Formula & Symmetry & Case & Method & Result \\
\hline
PbCdSeS & R3m, no. 160 & - & PET-OMAD-S (machine-learned potential) & elastic stiffness constant C$_{44}$ 29.57 GPa; highest zone-center phonon frequency of the computed cell 205.5 cm-1; ν$_{VRH}$ 0.326; longitudinal wave velocity of the polycrystalline aggregate 3.566 km s⁻¹; polycrystalline transverse sound velocity 1.811 km s⁻¹; elastic Debye temperature θ$_D$ 210.0 K \\
InGaPAs & P-4m2 & 2 + 2 superlattice & PET-OMAD-S (machine-learned potential) & elastic stiffness constant C$_{44}$ 42.02 GPa; ν$_{VRH}$ 0.282; Vickers hardness (empirical model) 4.926 GPa; longitudinal wave velocity of the polycrystalline aggregate 4.628 km s⁻¹; polycrystalline transverse sound velocity 2.548 km s⁻¹; elastic Debye temperature θ$_D$ 293.1 K \\
Hf$_3$CN & R-3, no. 148 & - & PET-OMat-S (machine-learned potential) & elastic stiffness constant C$_{44}$ 105.8 GPa; highest zone-center phonon frequency of the computed cell 596.2 cm-1 \\
intermetallic FeNi$_2$ & P-6m2, no. 187 & - & PET-OMat-S (machine-learned potential) & elastic stiffness constant C$_{44}$ 64.74 GPa; highest zone-center phonon frequency of the computed cell 292.9 cm-1; ν$_{VRH}$ 0.295; longitudinal wave velocity of the polycrystalline aggregate 5.552 km s⁻¹; polycrystalline transverse sound velocity 2.994 km s⁻¹; elastic Debye temperature θ$_D$ 446.5 K \\
FeCoPt & I4mm & - & MACE-MPA-0 (machine-learned potential) & elastic stiffness constant C$_{44}$ 105.9 GPa; highest zone-center phonon frequency of the computed cell 210.0 cm-1 \\
BaSrNbTiO$_6$ & P4/mmm, no. 123 & (2+2) SL & SevenNet-0 (machine-learned potential) & elastic stiffness constant C$_{44}$ 70.51 GPa \\
SrBaHfSnO$_6$ & P4/mmm, no. 123 & (2+2) SL & MACE-MPA-0 (machine-learned potential) & elastic stiffness constant C$_{44}$ 81.52 GPa; ν$_{VRH}$ 0.244; longitudinal wave velocity of the polycrystalline aggregate 6.118 km s⁻¹; polycrystalline transverse sound velocity 3.559 km s⁻¹; elastic Debye temperature θ$_D$ 483.3 K \\
GeSnSSe & P4/mmm, no. 123 & - & PET-OMat-S (machine-learned potential) & elastic stiffness constant C$_{44}$ 17.89 GPa; highest zone-center phonon frequency of the computed cell 138.4 cm-1; ν$_{VRH}$ 0.289; longitudinal wave velocity of the polycrystalline aggregate 4.316 km s⁻¹; polycrystalline transverse sound velocity 2.352 km s⁻¹; elastic Debye temperature θ$_D$ 270.4 K \\
1T-HfS2 & P-3m1 & - & PET-OMAD-S+D3(BJ) (machine-learned potential) & elastic stiffness constant C$_{44}$ 19.70 GPa; ν$_{VRH}$ 0.227 \\
ruthenium zinc tin germanide (Ru$_4$Zn$_2$SnGe) & P4/mmm, no. 123 & (1+1) SL & PET-OMat-S (machine-learned potential) & elastic stiffness constant C$_{44}$ 76.75 GPa; ν$_{VRH}$ 0.321; longitudinal wave velocity of the polycrystalline aggregate 5.157 km s⁻¹; polycrystalline transverse sound velocity 2.647 km s⁻¹; elastic Debye temperature θ$_D$ 361.1 K \\
wurtzite AlAs & P63mc & - & GFN1-xTB (tight binding) & elastic stiffness constant C$_{44}$ 22.04 GPa \\
intermetallic AlInMnNi & P4/mmm, no. 123 & (2+2) SL & PET-OMat-S (machine-learned potential) & elastic stiffness constant C$_{44}$ 78.07 GPa; ν$_{VRH}$ 0.273; longitudinal wave velocity of the polycrystalline aggregate 5.012 km s⁻¹; polycrystalline transverse sound velocity 2.802 km s⁻¹; elastic Debye temperature θ$_D$ 381.6 K \\